Computed values

Calculations on Li2B2S5 (space group Cmcm) with TASK yield a calculated smallest vertical gap minus fundamental gap at the TASK level of 0.00 eV. With TASK, we obtain for Li$_{7}$Mg$_{2}$F$_{11}$ (space group P1, No. 1) a calculated smallest vertical gap minus fundamental gap at the TASK level of 0.03 eV. With TASK, we obtain for magnesium carbodiimide (space group Pnma, No. 62) a calculated smallest vertical gap minus fundamental gap at the TASK level of 0.00 eV. With TASK, we obtain for w-boron nitride a calculated smallest vertical gap minus fundamental gap at the TASK level of 3.46 eV. Calculations on silver(I) dicyanamide (space group P3$_{1}$21, No. 152) with TASK yield a calculated smallest vertical gap minus fundamental gap at the TASK level of 0.00 eV. Calculations on KTlTe$_{2}$ (space group I$\bar{4}$, No. 82) with TASK yield a calculated smallest vertical gap minus fundamental gap at the TASK level of 0.11 eV. With TASK, we obtain for silver(II) sulphate (space group P$\bar{1}$, No. 2) a calculated smallest vertical gap minus fundamental gap at the TASK level of 0.11 eV. With TASK, we obtain for potassium aluminium sulfate (space group P$\bar{3}$m1, No. 164) a calculated smallest vertical gap minus fundamental gap at the TASK level of 0.05 eV. Calculations on AlThF7 (space group P21) with TASK yield a calculated smallest vertical gap minus fundamental gap at the TASK level of 0.00 eV. Calculations on Sr$_{2}$CmTaO$_{6}$ (space group R3, No. 146) with TASK yield a calculated smallest vertical gap minus fundamental gap at the TASK level of 0.00 eV. Calculations on DyHO (space group Pnma, No. 62) with TASK (remark: 4f levels left out) yield a calculated smallest vertical gap minus fundamental gap at the TASK level of 0.77 eV. Calculations on Zn$_{3}$Al$_{2}$Sb$_{2}$Te$_{3}$ (space group Imm2, No. 44) with TASK yield a calculated smallest vertical gap minus fundamental gap at the TASK level of 0.00 eV. With TASK, we obtain for Li$_{7}$Zn$_{2}$F$_{11}$ (space group P1, No. 1) a calculated smallest vertical gap minus fundamental gap at the TASK level of 0.07 eV. With TASK, we obtain for Li$_{5}$AlS$_{4}$ (space group P2$_{1}$/m, No. 11) a calculated smallest vertical gap minus fundamental gap at the TASK level of 0.14 eV. With TASK, we obtain for Cs2MgSiO4 (space group I-4) a calculated smallest vertical gap minus fundamental gap at the TASK level of 0.21 eV. With TASK, we obtain for Li2ZnO2 (space group I41/acd) a calculated smallest vertical gap minus fundamental gap at the TASK level of 0.00 eV. With TASK, we obtain for cadmium pyroborate (space group P$\bar{1}$, No. 2) a calculated smallest vertical gap minus fundamental gap at the TASK level of 0.03 eV. With TASK, we obtain for Rb$_{2}$NaGaF$_{6}$ (space group Fm$\bar{3}$m, No. 225) a calculated smallest vertical gap minus fundamental gap at the TASK level of 0.00 eV. Calculations on CsNaBe2F6 (space group P21) with TASK yield a calculated smallest vertical gap minus fundamental gap at the TASK level of 0.09 eV. Calculations on lithium indium disulfide (space group Fd$\bar{3}$m, No. 227) with TASK yield a calculated smallest vertical gap minus fundamental gap at the TASK level of 0.15 eV. Calculations on RaBa$_{3}$Ta$_{2}$O$_{9}$ (space group P$\bar{6}$, No. 174) with TASK yield a calculated smallest vertical gap minus fundamental gap at the TASK level of 0.03 eV. With TASK, we obtain for AlNbN$_{2}$ (space group P6$_{3}$/mmc, No. 194) a calculated smallest vertical gap minus fundamental gap at the TASK level of 0.34 eV. With TASK, we obtain for Li$_{2}$BaZn$_{2}$O$_{4}$ (space group P4/m, No. 83) a calculated smallest vertical gap minus fundamental gap at the TASK level of 0.00 eV.